Calculated properties

Task: estimate the rev-vdW-DF2 result for the reaction of adsorbed cyclo[CCH(O)CHCHCH] with adsorbed O to adsorbed cyclo[CCCH(O)CHCH] and OH on Ru(10-15) (remark: not checked against measurements).
Answer: reaction energy with each species adsorbed separately 0.25 eV

Q: What does r2SCAN+rVV10//rev-vdW-DF2 give for splitting of chemisorbed CH3C into adsorbed CH2C and a hydrogen adatom on Si-terminated NiSi2(111) (remark: not checked against measurements)?
A: The reaction energy with each species adsorbed separately is -0.16 eV.

Task: estimate the rev-vdW-DF2 result for CH3N(CH)CH3(a) → CH3N(C)CH3(a) + H(a) on NiAl(110)-Al/Ni (remark: not checked against measurements).
Answer: reaction energy with each species adsorbed separately -0.01 eV

Task: estimate the HSE06-D3(BJ)//r2SCAN+rVV10 result for the reaction HCOOH → O2CH* + H* (by O-H scission) on a-HfO2 with a surface OH coverage of 6.7 per nm² (1.19 nm² cell) (remark: not checked against measurements; one patch of a glass that a learned potential made; other bonds change too).
Answer: ΔE, separated reactants → adsorbed products -1.41 eV